Calculated properties

Compound & Space group & Method & Result \\
\hline
Nb5S8 & #149 & r2SCAN+rVV10 & exfoliation energy 28.8 meV Å⁻²; E_exf 21 meV/atom; density of states D(EF) of the free-standing layer 0.29 per eV per atom; work function of the layer 6.18 eV; M_tot (monolayer) 0.36 μB per formula unit \\
Sr2PtZn & #160 & r2SCAN+rVV10 & exfoliation energy 41.6 meV Å⁻²; E_exf 174 meV/atom; density of states D(EF) of the free-standing layer 0.60 per eV per atom; work function of the layer 2.76 eV; monolayer thickness between outermost atomic centers 3.86 Å \\
PaIBr & C2/m & r2SCAN+rVV10 & exfoliation energy 17.0 meV Å⁻²; E_exf 68 meV/atom; single-layer ionisation potential 4.30 eV \\
Zr2CBi2 & R-3m & r2SCAN+rVV10 & exfoliation energy 24.8 meV Å⁻²; E_exf 50 meV/atom; E_exf (lower-energy stacking) 26.0 meV Å⁻²; density of states D(EF) of the free-standing layer 0.32 per eV per atom; work function of the layer 4.28 eV \\
Li2C5O5·2H2O & #15 & r2SCAN+rVV10 & exfoliation energy 47.4 meV Å⁻²; E_exf 64 meV/atom; single-layer ionisation potential 5.04 eV; monolayer electron affinity 3.02 eV \\
AsP5 & #8 & r2SCAN+rVV10 & exfoliation energy 23.9 meV Å⁻²; E_exf 93 meV/atom; electrostatic potential step across the monolayer 0.26 eV; monolayer thickness between outermost atomic centers 3.00 Å; d_interlayer (bulk) 5.32 Å \\
BaSrGa & #107 & r2SCAN+rVV10 & exfoliation energy 41.3 meV Å⁻²; E_exf 222 meV/atom; density of states D(EF) of the free-standing layer 0.50 per eV per atom; electrostatic potential step across the monolayer 0.05 eV; monolayer thickness between outermost atomic centers 3.66 Å \\
Tc2O3Cl4 & #12 & r2SCAN+rVV10 & exfoliation energy 13.0 meV Å⁻²; E_exf 35 meV/atom; density of states D(EF) of the free-standing layer 0.11 per eV per atom; work function of the layer 6.74 eV; monolayer thickness between outermost atomic centers 5.83 Å \\
GdAlCl6 & #5 & r2SCAN+rVV10 & exfoliation energy 10.6 meV Å⁻²; E_exf 48 meV/atom; single-layer ionisation potential 8.33 eV; monolayer electron affinity 4.17 eV \\
MnFeTe4 & #12 & r2SCAN+rVV10 & exfoliation energy 24.4 meV Å⁻²; E_exf 106 meV/atom; density of states D(EF) of the free-standing layer 0.42 per eV per atom; work function of the layer 4.88 eV; M_tot (monolayer) 3.35 μB per formula unit \\
V2CAs2 & #166 & r2SCAN+rVV10 & exfoliation energy 24.1 meV Å⁻²; E_exf 37 meV/atom; E_exf (lower-energy stacking) 26.5 meV Å⁻²; density of states D(EF) of the free-standing layer 0.62 per eV per atom; work function of the layer 5.25 eV \\
molybdenum diselenide & #187 & r2SCAN+rVV10 & exfoliation energy 14.4 meV Å⁻²; E_exf 45 meV/atom; E_exf (lower-energy stacking) 22.7 meV Å⁻²; single-layer ionisation potential 5.58 eV; monolayer electron affinity 4.01 eV \\